crystal  space group  case  theory  remark  result
monoclinic ZrO2  P2_1/c  technetium incorporated on the zirconium sublattice, charge +2, spin 1/2, about C1 symmetry, nucleus: O with 1 Tc at 1.98 Å and 2 Zr at 2.12 to 2.13 Å, 1.98 Å from the atom with the most spin  DD-PBE0 on HSE06 geometries  -  ¹⁷O hyperfine coupling (Axx + Ayy + Azz)/3 -0.36 MHz; A_dip(¹⁷O) (A∥ = A_iso + 2A_dip) -4.50 MHz; ¹⁷O NQCC -5.08 MHz; Voronoi spin population of the atom 0.013 electrons
HfO2  Pca21  Ti on Hf's site next to interstitial O, charge -1, spin 1/2, about C1 symmetry, nucleus: O with 2 Hf at 2.02 to 2.10 Å and 1 Ti at 2.14 Å, 4.0 Å from the atom with the most spin  r²SCAN on HSE06 geometries  this charge is never the stable one; the electron may be partly the host's own; in a test radical the isotropic part was over 25% off the all-electron value  ¹⁷O hyperfine coupling (Axx + Ayy + Azz)/3 -8.14 MHz; A_dip(¹⁷O) (A∥ = A_iso + 2A_dip) -7.30 MHz
θ-Al2O3  -  magnesium–silicon defect pair (Mg_Al–Si_Al), charge -1, spin 1/2, on the Al site with 4 O at a mean 1.77 Å and the Al site with 6 O at a mean 1.93 Å, about C1 symmetry, nucleus: O with 1 Si at 1.71 Å and 2 Al at 1.82 to 1.84 Å, 1.71 Å from the atom with the most spin  r²SCAN on HSE06 geometries  this charge is never the stable one; in a test radical the isotropic part was over 25% off the all-electron value  ¹⁷O hyperfine coupling (Axx + Ayy + Azz)/3 -165 MHz; A_dip(¹⁷O) (A∥ = A_iso + 2A_dip) -15.1 MHz